MoWSe$_4$ (space group C2/m) | r2SCAN+D3(BJ) | lattice parameter a 26.69 Å | b 3.301 Å | unit cell dimension c 5.719 Å | mass per unit volume 8.039 g/cc | mean NN distance 2.526 Å | β angle of the conventional unit cell 102.4 deg
TaNb$_2$CN$_2$ (space group I4mm) | DFT-r2SCAN | lattice parameter a 3.133 Å | unit cell dimension c 13.42 Å | mass per unit volume 10.26 g/cc | mean NN distance 2.152 Å | minimum distance between any two atoms 2.067 Å
Ti5NbN6 (space group P-3m1), C substituting for N (site 2 of 3), 4.17% C | DFT-r2SCAN | lattice parameter a 3.017 Å | unit cell dimension c 14.86 Å | ⟨d⟩ from the doped site to its 6 NNs 2.106 Å | atomic volume change ΔΩ/Ω$_0$ 0.326 %
behierite (BTaO$_4$), Mo$_{Ta}$ center, 1 in 6 | DFT-PBEsol | lattice parameter a 6.231 Å | unit cell dimension c 5.468 Å | ⟨d⟩ from the doped site to its 8 NNs 2.054 Å | atomic volume change ΔΩ/Ω$_0$ -0.094 %
Ge3Si3P4As2 (space group Cm) | PBE+D3(BJ) | lattice parameter a 15.03 Å | b 3.647 Å | unit cell dimension c 9.118 Å | mass per unit volume 3.898 g/cc | mean NN distance 2.329 Å | β angle of the conventional unit cell 101.1 deg
Ir$_2$TiZn (space group Fm-3m), W$_{Ti}$ center, 25% W | DFT-PBE | lattice parameter a 6.152 Å | ⟨d⟩ from the doped site to its 8 NNs 2.662 Å | atomic volume change ΔΩ/Ω$_0$ 1.268 %
SnSb$_2$Se$_2$Te$_2$ (space group R3m), Pb$_{Sb}$ center (3-fold site), 25% Pb | r2SCAN+rVV10 | lattice parameter a 4.176 Å | unit cell dimension c 41.49 Å | ⟨d⟩ from the doped site to its 3 NNs 2.832 Å | atomic volume change ΔΩ/Ω$_0$ -0.102 %
SrCu2Sb2 (space group P4/nmm), Au substituting for Cu (5-fold site), 12.5% Au | DFT-PBE | lattice parameter a 4.587 Å | unit cell dimension c 11.10 Å | ⟨d⟩ from the doped site to its 5 NNs 2.864 Å | atomic volume change ΔΩ/Ω$_0$ 2.171 %
SnZnCs$_6$S$_6$ (space group Cm), Cl$_{S}$ center (site 2 of 4), 1 in 12 | DFT-PBEsol | lattice parameter a 9.168 Å | b 13.54 Å | unit cell dimension c 8.294 Å | ⟨d⟩ from the doped site to its 2 NNs 2.835 Å | atomic volume change ΔΩ/Ω$_0$ 0.670 %
In$_4$Au (space group Ccce) | DFT-PBEsol | lattice parameter a 6.264 Å | b 12.07 Å | unit cell dimension c 6.377 Å | mass per unit volume 9.037 g/cc | mean NN distance 2.830 Å | minimum distance between any two atoms 2.830 Å
MoWC$_2$ (space group Pmm2), B$_{C}$ center (next to 4 Mo and 2 W), 25% B | DFT-PBEsol | lattice parameter a 2.850 Å | b 2.907 Å | unit cell dimension c 5.039 Å | ⟨d⟩ from the doped site to its 6 NNs 2.208 Å | atomic volume change ΔΩ/Ω$_0$ 2.171 %
AuNa$_2$ (space group I4/mcm) | DFT-PBE | lattice parameter a 7.376 Å | unit cell dimension c 5.684 Å | mass per unit volume 5.218 g/cc | mean NN distance 3.000 Å | minimum distance between any two atoms 2.842 Å [expt.: a = 7.415, c = 5.522 Å (C16)]
Nb$_2$SrPbO$_6$ (space group Cmmm), P$_{O}$ center (2-fold site), 1 in 18 | DFT-r2SCAN | lattice parameter a 5.696 Å | b 5.687 Å | unit cell dimension c 8.512 Å | ⟨d⟩ from the doped site to its 2 NNs 2.330 Å | atomic volume change ΔΩ/Ω$_0$ 3.901 %
Li2CdSnGe2 (space group R3m) | DFT-PBEsol | lattice parameter a 4.451 Å | unit cell dimension c 21.80 Å | mass per unit volume 5.199 g/cc | mean NN distance 2.646 Å | minimum distance between any two atoms 2.554 Å
Al$_2$AgCo (space group P4/mmm) | DFT-PBEsol | lattice parameter a 2.854 Å | unit cell dimension c 6.686 Å
ReTaS$_4$ (space group Pm) | PBE+D3(BJ) | lattice parameter a 5.507 Å | b 3.182 Å | unit cell dimension c 6.305 Å | mass per unit volume 7.800 g/cc | mean NN distance 2.401 Å | β angle of the conventional unit cell 107.4 deg
barium carbonate (BaCO$_3$) (space group C2/m), B$_{C}$ center, 25% B | DFT-PBEsol | lattice parameter a 7.431 Å | b 5.294 Å | unit cell dimension c 8.751 Å | ⟨d⟩ from the doped site to its 3 NNs 1.366 Å | atomic volume change ΔΩ/Ω$_0$ 1.268 %
lutetium nickel borocarbide (LuNi$_2$B$_2$C) (space group I4/mmm) | DFT-PBE | lattice parameter a 3.472 Å | unit cell dimension c 10.57 Å | mass per unit volume 8.495 g/cc | mean NN distance 1.849 Å | minimum distance between any two atoms 1.491 Å [expt.: a = 3.462 Å (298 K)]
NbBiLi$_2$O$_6$ (space group R3) | DFT-PBEsol | lattice parameter a 5.221 Å | unit cell dimension c 14.01 Å | mass per unit volume 6.202 g/cc | mean NN distance 1.970 Å | mean bond length at the Li site for 3-fold coordination 2.008 Å
SnSiO$_4$ (space group C222$_1$) | DFT-r2SCAN | lattice parameter a 7.206 Å | b 7.228 Å | unit cell dimension c 7.417 Å | mass per unit volume 3.624 g/cc | mean NN distance 1.677 Å | minimum distance between any two atoms 1.626 Å
MoTiTe$_4$ (space group Pmn2$_1$) | r2SCAN+D3(BJ) | lattice parameter a 3.494 Å | b 6.627 Å | unit cell dimension c 13.24 Å | mass per unit volume 7.087 g/cc | mean NN distance 2.731 Å | average spacing between adjacent layers 6.620 Å
bismuth oxysulphide (Bi$_2$O$_2$S) (space group Fmmm) | DFT-PBEsol | lattice parameter a 5.400 Å | b 5.408 Å | unit cell dimension c 11.90 Å
Hf3S4Se2, sheet | DFT-PBE | lattice parameter a 3.694 Å | b 19.14 Å | z$_{max}$ − z$_{min}$ of the atomic positions 3.068 Å
GaAlP2 (space group P-4m2) | DFT-PBE | lattice parameter a 3.896 Å | unit cell dimension c 10.99 Å | mass per unit volume 3.157 g/cc | mean NN distance 2.382 Å | minimum distance between any two atoms 2.380 Å